Simulation summary

compound & space group & method & remark & formation enthalpy [eV atom⁻¹] \\
\hline
CsCrAs$_{2}$S$_{7}$ & C2 & LDA & not the ground state; doubtful: it includes the strain energy of another functional's geometry & -0.41 \\
Zr4FeNiAs2 & Pm & HSE06 & - & -0.72 \\
intermetallic MnCo$_{2}$ & Fd$\bar{3}$m & SCAN & doubtful: it includes the strain energy of another functional's geometry & -0.07 \\
YC & P-6m2 & SevenNet-l3i5 (machine-learned potential) & - & 0.26 \\
SrMoNO$_{2}$ & P4/mmm & SOGGA & - & -1.95 \\
YTlB$_{2}$O$_{6}$ & R$\bar{3}$ & r2SCAN & - & -2.57 \\
Hg$_{2}$Cd$_{4}$S$_{2}$Te$_{3}$Se & Cm & r2SCAN & - & -0.49 \\
infinite-layer YNiO$_{2}$ & P4/mmm & mBEEF & doubtful & -2.39 \\